{"compound": "C23H11F5Se2S2", "space_group": "P-1", "method": "rVV10", "average electron effective mass [m₀]": 4.53}
{"compound": "Mg2Pb2SSe3", "space_group": "P4mm", "system": "under 3 GPa pressure", "method": "WC", "remark": "doubtful", "average electron effective mass [m₀]": 0.24}
{"compound": "orthorhombic HgO", "system": "-2.4% strain along [010], no Poisson relaxation", "method": "rev-vdW-DF2", "average electron effective mass [m₀]": 1.13}
{"compound": "Al2In2STe3", "space_group": "P3m1", "method": "HSE06+D3", "average electron effective mass [m₀]": 0.22}
{"compound": "PtSnS2Se2", "space_group": "Pm", "method": "rev-vdW-DF2", "average electron effective mass [m₀]": 0.52}
{"compound": "α-UNa2O4", "system": "+4.5% [010]/[100] shear strain", "method": "LDA", "remark": "doubtful", "average electron effective mass [m₀]": 8.13}
{"compound": "C6H5NO3", "space_group": "P21/m", "system": "under 1 GPa pressure", "method": "r2SCAN+D3(BJ)", "average electron effective mass [m₀]": 1.87}
{"compound": "Sc3LaO6", "space_group": "Imm2", "system": "biaxial ε∥ = -0.5%, (010) plane", "method": "r²SCAN", "average electron effective mass [m₀]": 2.12}
{"compound": "In2Al3P5", "space_group": "R3m", "system": "+2% biaxial strain in the (0001) plane", "method": "LDA", "average electron effective mass [m₀]": 0.36}
{"compound": "PbCdCl6", "space_group": "R-3", "method": "mBEEF", "average electron effective mass [m₀]": 0.65}
{"compound": "monoclinic As2Te3", "system": "+1.5% [001]/[010] shear strain", "method": "r2SCAN+D3(BJ)", "average electron effective mass [m₀]": 0.14, "experiment": "unstrained As2Te3 (C2/m): electron mass 0.36 m_e (300 K)"}
{"compound": "AuLaO2", "space_group": "Pnnm", "system": "biaxial ε∥ = +1.5%, (010) plane", "method": "AM05", "average electron effective mass [m₀]": 0.42}
{"compound": "GaBN2", "space_group": "P3m1", "system": "(0001)-plane biaxial strain: +2%, cell clamped out of plane", "method": "SCAN", "average electron effective mass [m₀]": 0.32}
{"compound": "AlAsSiS", "space_group": "P3m1", "method": "rev-vdW-DF2", "average electron effective mass [m₀]": 0.50}
{"compound": "InSeF", "space_group": "C2/m", "method": "PBEsol", "average electron effective mass [m₀]": 0.22}
{"compound": "Au2TlKI4", "space_group": "I222", "system": "biaxial ε∥ = -3.6%, (010) plane", "method": "r²SCAN", "remark": "doubtful", "average electron effective mass [m₀]": 1.02}
{"compound": "C10H8FNO2S", "space_group": "P-1", "method": "HISS", "remark": "doubtful", "average electron effective mass [m₀]": 4.44}
{"compound": "Na2LiAu3C6", "space_group": "R32", "method": "LAK", "average electron effective mass [m₀]": 0.31}
{"compound": "SnLa2Br2", "space_group": "P-3m1", "method": "r2SCAN+D3(BJ)", "average electron effective mass [m₀]": 0.33}
{"compound": "C3H9ClSi", "space_group": "P21/m", "system": "under 4 GPa pressure", "method": "r2SCAN+D3(BJ)", "average electron effective mass [m₀]": 1.12}
{"compound": "stannite CdCu2SiTe4", "space_group": "I-42m", "method": "HSE06", "average electron effective mass [m₀]": 0.12}
{"compound": "Ca2MgS3", "space_group": "P-3m1", "method": "MN15-L", "average electron effective mass [m₀]": 0.43}
{"compound": "SrLu2HfO6", "space_group": "R-3", "method": "MS2", "average electron effective mass [m₀]": 0.43}
{"compound": "ZnMg4SSe4", "space_group": "P1", "method": "PBEsol", "average electron effective mass [m₀]": 0.18}
{"compound": "BaKP", "space_group": "F-43m", "system": "biaxial ε∥ = -1.2%, (110) plane", "method": "rSCAN", "average electron effective mass [m₀]": 0.27}
{"compound": "HgAs2", "space_group": "Pna21", "system": "on the lattice of ZnAs2", "method": "TASK", "average electron effective mass [m₀]": 0.14}
{"compound": "InK2CsBr4", "space_group": "I4/mmm", "system": "under 2 GPa pressure", "method": "r2SCAN-L", "average electron effective mass [m₀]": 0.47}
{"compound": "MgSe", "space_group": "R-3m", "method": "LDA", "average electron effective mass [m₀]": 0.23}
{"compound": "LiNa2SbSe4", "space_group": "I-4", "method": "TASK", "average electron effective mass [m₀]": 0.74}
{"compound": "Mg2Ta2O7", "space_group": "C2/m", "method": "r²SCAN", "average electron effective mass [m₀]": 1.81}
{"compound": "RbIBr2", "space_group": "R-3m", "system": "under uniaxial strain of +1.2% in the [0001] direction", "method": "HSE06", "average electron effective mass [m₀]": 0.73}
{"compound": "AlGa4Y2BN8", "space_group": "Amm2", "method": "r²SCAN", "average electron effective mass [m₀]": 0.25}